DFT results

MnSi on AlN(0001) by r2SCAN with HSE06 band edges (remark: this method failed its lab check) -> barrier height ΦBn 2.26 eV, barrier height ΦBp 3.35 eV
PdIn/InP(100) Schottky junction by r2SCAN with HSE06 band edges (remark: this method failed a lab check: a barrier's change between two contacts on one III–V crystal; this method failed a lab check: a barrier's change between two nitrides or other such compounds on Si or Ge) -> barrier height ΦBn 0.47 eV, barrier height ΦBp 0.87 eV
Co₂B(211) (I4/mcm)/WS₂(0001) (P6₃/mmc) by r2SCAN+rVV10 with HSE06 band edges (remark: this method failed a lab check: a barrier's change between two metals on one substrate) -> barrier height ΦBn 0.61 eV, barrier height ΦBp 0.89 eV
Li(110) (Im3̄m)/BaAgP(101̄0) (P6₃/mmc) by r2SCAN+rVV10 with HSE06 band edges (remark: this method failed a lab check: a barrier's change between two metals on one substrate) -> barrier height ΦBn 0.27 eV, barrier height ΦBp 0.47 eV